Computed values

Formula & Case & Method & Remark & Highest zone-center phonon [cm⁻¹] \\
\hline
antifluorite K2Se & using the K2S cell parameters & vdW-DF-cx & without LO-TO splitting & 156 \\
FeBr2 & sheet, +3% biaxial strain in its plane & RPBE & without LO-TO splitting & 197 \\